{"compound": "tetragonal Cu2Ag (110)", "space_group": "#139", "system": "5.7 Å thick film", "method": "vdW-DF-C09", "surface energy [J/m²]": 1.80}